First-principles data

According to r2SCAN, HgTe5 (space group Pmna) (remark: doubtful) has a mean density of states in a window of roughly ±0.4 eV centred on EF of 0.434 states/eV per atom.

According to PBE+D3(BJ), Al3B5P8 (space group P3m1) (lattice fixed to that of Al3B5As8) has a mean density of states in a window of roughly ±0.4 eV centred on EF of 0.284 states/eV per atom.

At the LDA level, GaAlNSb (space group P3m1) (remark: doubtful) shows an average Fermi velocity of 8.009 10⁵ m/s.

As measured, InSb (F-43m) has a bulk modulus of 47 GPa (zincblende). At the PBEsol level, InSb shows a bulk modulus B0 of 43 GPa.